Simulation summary

r²SCAN gives tetragonal CeCoGa5 (No. 123) a ρλ along the worst axis of 33.6 ×10⁻¹⁶ Ω m².
r²SCAN predicts that monoclinic TaAlGe (No. 15) has a ρλ along the worst axis of 17.8 ×10⁻¹⁶ Ω m².
r²SCAN predicts that tetragonal ScFePd4Ga2 (No. 123) has a ρλ along the worst axis of 27.7 ×10⁻¹⁶ Ω m².
r²SCAN gives monoclinic Y4Zn2In5 (No. 10) a ρλ along the worst axis of 31.9 ×10⁻¹⁶ Ω m².
r²SCAN gives hexagonal MgHfB4 (No. 191) a ρλ along the worst axis of 21.0 ×10⁻¹⁶ Ω m².
r²SCAN predicts that Ca2Mg3Zn4 (C2/m) has a ρλ along the worst axis of 16.3 ×10⁻¹⁶ Ω m².
r²SCAN predicts that tetragonal Fe2CuAl (No. 139) has a ρλ along the worst axis of 11.1 ×10⁻¹⁶ Ω m² and a spin polarisation of the current of 63 %.
r²SCAN gives orthorhombic Rh6Ga5Ge (No. 65) a ρλ along the worst axis of 17.1 ×10⁻¹⁶ Ω m².
r²SCAN predicts that orthorhombic TaNb14Rh (No. 65) has a ρλ along the worst axis of 9.45 ×10⁻¹⁶ Ω m².
r2SCAN+rVV10 gives Cs3Ge2S4 (C2/c) a ρλ along the worst axis of 454 ×10⁻¹⁶ Ω m².
r²SCAN predicts that HfZrCTe (P63mc) has a ρλ along the worst axis of 38.4 ×10⁻¹⁶ Ω m².
r²SCAN predicts that MoPt2 (Cmcm) has a ρλ along the worst axis of 23.6 ×10⁻¹⁶ Ω m².
r²SCAN gives tetragonal SrCu2Al2 (No. 129) a ρλ along the worst axis of 20.7 ×10⁻¹⁶ Ω m².
r²SCAN gives hexagonal Sr2Pt12Ge7 (No. 174) a ρλ along the worst axis of 33.1 ×10⁻¹⁶ Ω m².
r²SCAN predicts that orthorhombic Ni5Pd (No. 59) has a ρλ along the worst axis of 6.67 ×10⁻¹⁶ Ω m² and a spin polarisation of the current of 31 %.
r²SCAN predicts that orthorhombic Ti2Cu3Al3 (No. 47) has a ρλ along the worst axis of 20.6 ×10⁻¹⁶ Ω m².